Formula	Space group	System	Functional	Remark	Result
gas-phase dissociative ionization e⁻ + AlMe(OEt) → Al(OEt)⁺ + CH3 + 2 e⁻	-	-	ωB97M-V//ωB97X-D3(BJ)	not checked against measurements	thermochemical threshold Eth(0 K) 9.98 eV
clean C54 TiSi2(001) surface	-	Si atom (bonded to 2 H and 2 Cl, and to Ti and 2 Si of the surface) of intact adsorbed SiH2Cl2, areal coverage of 0.64 per square nanometer	r²SCAN ΔSCF on r²SCAN+rVV10 geometries	its lab check passed, but had no case like this; the thin slab distorts; the surface is metastable, as it has a lower form; at best metastable, as a reacted form is lower	silicon 2p3/2 electron binding energy below the Fermi level after calibration against a single experimental peak 101.03 eV; ΔBE(Si 2p3/2) vs. the substrate peak 2.05 eV; initial-state contribution to the Si 2p3/2 core-level shift relative to the substrate peak 1.57 eV; final-state (screening) contribution to the Si 2p3/2 binding energy shift from the substrate line 0.48 eV
a-SiO2 (4.1 OH/nm²)	-	reaction Ru(chd)(CO)3 → Ru(chd)(CO)2* + CO (Ru(chd)(CO)3 = tricarbonyl(1,3-cyclohexadiene)ruthenium) at a full inhibitor layer of butylphosphonic acid (bound by BuPO3H2 + OH* → PC4H10O3* + H2O; 3.4 per nm²), lateral cell area 1.45 nm², under 10 Pa of gas	transition-state theory on rev-vdW-DF2//r²SCAN+rVV10	not checked against measurements; from a constrained structure, not a true saddle; one patch of a glass that a learned potential made; the slab has a lower form; with estimated vibrations	log10 of the rate constant from the adsorbed state in s⁻¹ at 250 °C -27.0
(-312) twin grain boundary of β-Ga2O3	-	-	DFT-r2SCAN	not checked against measurements; a lower structure may exist	EGB 1.380 J/m²; excess volume per unit area 0.42 angstrom
reaction Al(CH3CH(CH2)CH3)2(CH3CH(CH3)O)* → Al(CH3CH(CH2)CH3)2* + CH3CH(CH3)O* on Al-terminated Al3Ti(110)	-	-	harmonic transition-state theory on optB88-vdW//rev-vdW-DF2	the same calculation in rev-vdW-DF2 missed its lab check on barriers	log10 of the forward rate coefficient in s⁻¹ at 200 °C 4.6; log10 of the forward rate coefficient in s⁻¹ at 300 °C 6.0; log10 of the forward rate coefficient in s⁻¹ at 400 °C 7.0; log10 of the backward rate constant in site⁻¹ s⁻¹ at 300 °C and unit coverages 7.5; log10 of the reactive sticking probability at 300 °C 0.0
CCHCHCCCO* → CCHCHCC* + CO* on Mo(111)	-	-	rev-vdW-DF2	the barrier may be too low, as DFT didn't follow the whole path	TS bond distance of the cleaving C–C bond 2.07 angstrom; abs(ν_imag) at the TS, rigid slab 119 cm-1; net Bader charge of the adsorbate at the transition state -3.09 e; zero-point energy correction to the forward activation energy -0.05 eV
amorphous indium zinc oxide with an atomic In:Zn ratio of 1:3	-	Zn atom (bonded to 4 O; 2.84 Å from the defect) at an O vacancy holding two H (charge +2; as one H on metal and a hydroxyl; the missing O was bonded to 3 In and 1 Zn; nearest metals Zn at 2.1 Å, In at 2.1 Å, In at 2.2 Å, In at 2.7 Å and Zn at 2.8 Å)	LAK on r²SCAN geometries	such values missed their lab check; a learned potential made the glass; the sign means little, as η is near 1	⁶⁷Zn quadrupole coupling C_Q (eQV_zz/h) 16.7 MHz
amorphous In-Ga-Zn oxide (In:Ga:Zn = 10:1:1)	-	In atom (bonded to 5 O; 2.50 Å from the defect) at an O vacancy (charge 0; the missing O was bonded to 3 In; nearest metals In at 1.3 Å, In at 1.9 Å, In at 2.5 Å, In at 3.6 Å and In at 3.6 Å)	LAK on r²SCAN geometries	such values missed their lab check, which had only other elements; a learned potential made the glass; includes a lasting rearrangement of the glass	¹¹⁵In quadrupole coupling C_Q (eQV_zz/h) -353 MHz
aqueous conversion of [WO2(C4H4O6)(OH)]⁻ (distorted octahedral, singlet, ligand bound by 1 alcohol O and 2 carboxyl O, protonated at alcohol O and carboxyl O) to [WO(C4H3O6)(OH)2]⁻ (octahedral, singlet, ligand bound by 2 alcohol O and 1 carboxyl O, protonated at carboxyl O)	-	balanced by liquid water; ligand, in any protonation state: L-tartrate	PBE0-D3(BJ)/SMD//B3LYP-D4 with no outer waters	not checked against measurements	ΔG° at 25 °C 2.9 kJ/mol
gaseous nPrCOOH	-	name: butyric acid	r²SCAN-D4//ωB97X-D3(BJ)	not checked against measurements	AIE (cation rearranges) 9.08 eV
breaking of the Y-O bond in a cluster model of Y2O3, YCl2(H2O)-OY(OH)2(H2O), on reaction with F⁻ in the aqueous phase	-	with 3 extra explicit water molecules and 1 M etchant, route where the new group first attaches to the metal	r²SCAN-D4/SMD//B3LYP-D4	this method missed its lab check; the change with temperature is unreliable; the metal has fewer neighbors than in many solids, so may react far more easily than its film; the metal may hold too few waters; ωB97M-V's barriers on metals are below measured ones; forms with a further bridge, which can be much lower, were left out	log₁₀(k_TST/s⁻¹) per bond (80 °C, [etchant] = 1 M) 5.9
a-Al2O3 (7.2 OH/nm²)	-	surface Al atom (bonded to 4 O, and to O of the adsorbate; 1.8 Å below the adsorbate-free surface's top heavy atom) beside reacted MeSO3H (split into CH3O3S (on Al) and H (on O)), areal coverage of 0.90 per square nanometer	r²SCAN ΔSCF on r²SCAN+rVV10 geometries	its lab check passed, but had no case like this; one small patch, and a learned potential made the glass; the surface is metastable, as it has a lower form; other products may be lower	ΔBE(Al 2p3/2) vs. the substrate peak 0.55 eV; initial-state contribution to the Al 2p3/2 core-level shift relative to the substrate peak 0.38 eV; final-state (screening) contribution to the Al 2p3/2 binding energy shift from the substrate line 0.17 eV
Pt/a-ZrO2/Pt junction with (111)-oriented electrodes	-	Pt atom (bonded to 1 O at 2.10 Å and 9 Pt at 2.72 to 2.88 Å; in the electrode's outer plane) in a stack	LAK ΔSCF on r²SCAN geometries	atoms' shifts narrowly missed their lab check; one small model of the interface	ΔEB(Pt 4f) relative to the mean line inside the electrode 0.50 eV
pristine NiAl(110)	-	inhibitor layer of aniline (bound by aniline → C6H6N* + ½ H2), 0.92 nm² periodic slab model	r²SCAN+rVV10	this method missed its lab check on layers' densities and losses	stepwise reaction energy per added molecule for a coverage increase from 0 to 1.1 molecules/nm² -0.54 eV; stepwise reaction energy per added molecule for a coverage increase from 1.1 to 2.2 molecules/nm² -0.74 eV; stepwise reaction energy per added molecule for a coverage increase from 2.2 to 3.2 molecules/nm² -0.64 eV; stepwise reaction energy per added molecule for a coverage increase from 3.2 to 4.3 molecules/nm² -0.55 eV; stepwise reaction energy per added molecule for a coverage increase from 4.3 to 5.4 molecules/nm² 0.71 eV
gas-phase dissociative ionization e⁻ + AlMe2(NH2) → AlMe2 + NH2⁺ + 2 e⁻	-	-	r²SCAN-D4//ωB97X-D3(BJ)	not checked against measurements	thermochemical threshold Eth(0 K) 15.52 eV
In-Ga-Zn oxide (amorphous, 2:1:2 metal atomic ratio)	-	H atom (of a hydroxyl; nearest O at 0.990 and 1.74 Å; its O has Zn at 2.03 Å (which has 5 O), In at 2.10 Å (5 O), Zn at 2.32 Å (6 O)) at an O vacancy holding two H (charge +2; as one H on metal and a hydroxyl; the missing O was bonded to 3 In and 1 Ga; nearest metals Ga at 1.8 Å, In at 2.3 Å, In at 2.5 Å, In at 2.5 Å and Ga at 3.6 Å)	HSE06 on r²SCAN geometries	such values missed their lab check, which had only other elements; a learned potential made the glass	²H QCC (C_Q) 0.215 MHz; quadrupolar asymmetry parameter ηQ 0.05
non-crystalline InGaZnO4 formed by cooling at 270 kelvin per picosecond	-	In atom (bonded to 5 O; 3.44 Å from the defect) at interstitial H (charge +1; as a hydroxyl; nearest metals Ga at 2.5 Å, Zn at 2.5 Å, Ga at 2.7 Å, Ga at 3.4 Å and In at 3.4 Å)	DFT-r2SCAN	such values missed their lab check, which had only other elements; a learned potential made the glass	¹¹⁵In quadrupole coupling C_Q (eQV_zz/h) 185 MHz; quadrupolar asymmetry parameter ηQ 0.52
SiCl4 on pristine rutile-type SnO2(110)	-	molecularly adsorbed at 0.78 per nm²	r²SCAN+rVV10	not checked against measurements; depends on the slab's thickness; at best metastable, as a reacted form is lower in r2SCAN+rVV10	adsorption energy (negative if bound) -0.92 eV
polar orthorhombic (Pca21) ZrO2 with La on 6.25% of the cation sites, Gd on 6.25% of the cation sites and compensating vacancies on 3.12% of the O sites	-	stress-free, one quasi-random Zr28La2Gd2O62 cell, single domain, axis 1 the long one and 3 along the polarization as counted from fluorite	DFT-HSE06	not checked against measurements; the polar phase is strongly distorted	e31 0.18 C/m²; e32 -0.69 C/m²; e15 0.10 C/m²; e24 0.82 C/m²
the aqueous cleavage of the Si-O bond of Si(CH3)3-OSi(OH)3 (a cluster model of a silylated oxide or low-k film) by H2PO4⁻	-	3 further explicit waters, etchant at 1 mol/L, direct path with no adduct	LC-ωPBE-D3(BJ)/SMD//B3LYP-D4	this method missed its lab check	Gibbs free energy of the reactant complex relative to the separated reactants at 25 °C 3.4 kJ/mol; Gibbs energy of the transition state relative to the separated reactants (Si-O forms and Si-O breaks, 25 °C) 117.4 kJ/mol; G(product complex) − G(separated reactants) at 25 °C 9.4 kJ/mol
intermediate in the aqueous cleavage of the Si-Si bond of Si(OH)3-SiH3 (a cluster model of silicon) by water (helped by HF)	-	3 further explicit waters, etchant at 1 mol/L, associative path; at this point: adduct	B3LYP-D4/C-PCM	-	Si–Si distance to the leaving group 2.349 angstrom
ZnO (wurtzite)	-	σ = 0	r²SCAN+rVV10	-	ECN of Zn 4.0; average length of bonds to Zn 1.967 angstrom; ECN of O 4.0; average length of bonds to O 1.967 angstrom
AlIr	No. 221	self-supporting film (orientation (110), thickness 0.64 nm), 3 atomic planes, ordered array of 7.9 N adatoms per nm² on the upper surface	PBEsol on rescaled r²SCAN geometries	not checked against measurements	nitrogen adsorption energy ΔE_ads per adatom (referenced to ½ N2, negative if favorable, without zero-point correction) 0.54 eV
baddeleyite-type HfO2	-	complex of C substituting for O and Mg substituting for Hf (C_{O}–Mg_{Hf}), minimum-energy configuration at every charge state	DD-r²SCAN	the supercell may bias an open shell's anisotropy; not checked against measurements	dE_f/dε for biaxial strain in the (001) plane, tension positive, q = 0 -18 meV/%; strain coefficient of the formation energy for uniaxial stress along [100], tension positive, charge state q = 0 -82 meV/%